Simulation summary

1. WRu3Si2 (space group P4/mmm), V_Ru (q = 0) center (13-fold site), supercell size: 24 atoms: HSE electronic density of states near the Fermi level (within about 0.4 eV) 0.314 states/eV per atom
2. Ta3W5C3N5 (space group Pm), V_N (q = 0) center (site 3 of 5), supercell size: 32 atoms: HISS electronic density of states near the Fermi level (within about 0.4 eV) 0.269 states/eV per atom
3. La2Fe2GeSi (space group P4mm), neutral Fe vacancy, 24-atom cell: r²SCAN electronic density of states near the Fermi level (within about 0.4 eV) 0.828 states/eV per atom
4. BaSrVO4 (space group Cmcm): v2-sregTM electronic density of states near the Fermi level (within about 0.4 eV) 0.318 states/eV per atom, spin polarization near EF 89.43 %, largest atomic spin magnetic moment 0.925 Bohr magnetons
5. LaRuPdSi2 (space group I-4m2), Zr_La center, sublattice concentration 1/9: r²SCAN electronic density of states near the Fermi level (within about 0.4 eV) 0.502 states/eV per atom
6. Cr2Se3 (space group P-31c), Zn substituting for Cr (site 2 of 3), 1 in 16: LDA electronic density of states near the Fermi level (within about 0.4 eV) 0.381 states/eV per atom, total magnetization of the cell 44.02 Bohr magnetons, largest atomic spin magnetic moment 3.278 Bohr magnetons
7. WNi3 (space group Pm-3n), Pt_Ni center, Pt doping level: 4.17%: SG4 electronic density of states near the Fermi level (within about 0.4 eV) 0.407 states/eV per atom
8. FeCo5 (space group P-62m), Ru_Fe center, sublattice concentration 1/6: BEEF-vdW electronic density of states near the Fermi level (within about 0.4 eV) 1.168 states/eV per atom, spin polarization near EF -51.98 %, largest atomic spin magnetic moment 2.587 Bohr magnetons